First-principles data

HSE03 run on AlGaInSb3 [#1] (remark: doubtful: it includes the strain energy of another functional's geometry) finished: enthalpy of mixing ΔH_mix from the Cc end members In2GaSb3 and Al2GaSb3 = 1.894 meV atom⁻¹